Calculated properties

Task: estimate the PBE result for Ba2FeSnO6 in Fm-3m.
Answer: volume 13.8 Å³ per atom

Task: estimate the LDA result for IrCo2 in P-3m1 (remark: not the ground state).
Answer: volume 11.6 Å³ per atom

Task: estimate the HSE06 result for Ba2TiRuO6 in Fm-3m (started as Fm-3m).
Answer: largest spin moment on one atom 1.197 μB

Task: estimate the WC result for CsCl-type caesium bromide.
Answer: Poisson's ratio (Hill average) 0.243, longitudinal speed of sound in a polycrystal 2.585 km/s, transverse speed of sound in a polycrystal 1.506 km/s and elastic Debye temperature 148.4 K
When CsBr (Pm-3m) is measured, the Poisson's ratio is 0.266 (polycrystal, 293 K, Hill average computed from single-crystal elastic constants), the longitudinal speed of sound is 2.478 km/s (CsCl type, single crystal, 298 K, Hill average of single-crystal constants, ultrasonic pulse), the transverse speed of sound is 1.408 km/s (CsCl type, single crystal, 298 K, Hill average of single-crystal constants, ultrasonic pulse) and the Debye temperature is 130 K (CsCl type, calorimetric).